Calculated properties

Ru(0001), with a quarter layer of O in hcp hollows (2×2), surface Ru atom (bonded to H, O and 9 Ru; 1.2 Å below the adsorbate-free surface's top heavy atom; one of 2 alike) beside reacted SiH2I2 (split into HISi (on O and Ru), H (on Ru) and I (on Ru)), coverage 0.99 per nm²; RPBE ΔSCF on r²SCAN+rVV10 geometries (remark: its lab check passed, but had no case like this; other products may be lower); Fermi-referenced Ru 3d5/2 XPS binding energy calibrated to a single measured peak 280.01 eV; Ru 3d5/2 relative binding energy (substrate line set to zero) 0.01 eV